Simulation summary

With r2SCAN, we obtain for F_O in amorphous In-Zn oxide (In:Zn = 1:1) (q = +1, fluoride, d(F–Zn) = 2.07 Å, d(F–In) = 2.17 Å, 2.26 Å) (remark: a learned potential made the glass) a highest harmonic vibrational frequency of the defect atoms (host fixed) of 404 cm^-1 and a Bader charge on that F atom of -0.81 e.
Calculations on fluorine incorporated in place of oxygen in an amorphous oxide of In, Ga and Zn in the atomic ratio 10:1:1 (q = +1, fluoride, d(F–Zn) = 2.18 Å, d(F–In) = 2.20 Å, 2.33 Å) with r2SCAN (remark: a learned potential made the glass) yield a highest harmonic vibrational frequency of the defect atoms (host fixed) of 323 cm^-1 and a Bader charge on that F atom of -0.80 e.
With r2SCAN, we obtain for Cl_O in amorphous In-Zn oxide (In:Zn = 2:1) (charge -1, as a chloride ion, with two electrons trapped near it, with Cl bonded to Zn at 2.29 Å, In at 2.50 Å, Zn at 2.64 Å) (remark: a learned potential made the glass; in a larger cell the conduction band may take its electrons) a highest harmonic vibrational frequency of the defect atoms (host fixed) of 291 cm^-1 and a Bader charge on that Cl atom of -0.67 e.
With r2SCAN, we obtain for Cl_O in amorphous In-Ga oxide (In:Ga = 1:1) (charge +1, as a chloride ion, with Cl bonded to Ga at 2.45 Å, In at 2.52 Å, In at 2.70 Å) (remark: a learned potential made the glass) a highest harmonic vibrational frequency of the defect atoms (host fixed) of 284 cm^-1 and a Bader charge on that Cl atom of -0.63 e.